Simulation summary

formula, symmetry, theory, computed Eg (direct) [eV], observed
LaLuO₃ (lanthanum lutetium oxide), #167, PW91, 3.836, "LaLuO3 (perovskite, Pnma): optical gap = 5.6 eV"